With r2SCAN meta-GGA, we obtain for Hf4CN3 (R-3m, no. 166) a rms displacement along one axis at 0 K (Hf) of 0.027 Å, a rms displacement along one axis at 0 K (C) of 0.049 Å and a rms displacement along one axis at 0 K (N) of 0.051 Å.